Calculated properties

Compound  Space group  System  Functional  Remark  Result
Rh5Al3  Cmmm  +2% biaxial strain in the (010) plane  r2SCAN meta-GGA  -  distance from Rh to its farthest first-shell neighbor 3.250 Å; strain along the (010) plane normal -1.810 %
Rh6Pt  C2/m, monoclinic  ε_[010] = +0.8%, uniaxial  r2SCAN meta-GGA  -  distance from Rh to its farthest first-shell neighbor 2.738 Å; ⟨ε⊥⟩ -0.251 %
La4OsRhFe2Si8  Cm, monoclinic  +0.5% (001) biaxial strain  r2SCAN meta-GGA  -  distance from Rh to its farthest first-shell neighbor 2.392 Å; strain along the (001) plane normal -0.423 %
RhLiZnGa  Pm, monoclinic  [001] axis strained by +2.25%, remaining dimensions unchanged  r2SCAN meta-GGA  doubtful: the cell may not be fully relaxed  distance from Rh to its farthest first-shell neighbor 3.270 Å
Rh3Pt4  Immm, orthorhombic  ε_[001] = +1.2%, uniaxial  r2SCAN meta-GGA  -  distance from Rh to its farthest first-shell neighbor 2.835 Å; ⟨ε⊥⟩ -0.406 %
MgLu3Rh3Cu2  Amm2  +0.8% biaxial strain in the (001) plane  r2SCAN meta-GGA  -  distance from Rh to its farthest first-shell neighbor 2.907 Å; strain along the (001) plane normal -0.907 %
Fe2IrRh3Pt3  Cm, monoclinic  +0.5% (010) biaxial strain  DFT (PBEsol)  not the ground state  distance from Rh to its farthest first-shell neighbor 2.749 Å; strain along the (010) plane normal -0.565 %
Rh3Co13  Cmm2, orthorhombic  +1% (010) biaxial strain  DFT (PBEsol)  -  distance from Rh to its farthest first-shell neighbor 2.669 Å; strain along the (010) plane normal -0.648 %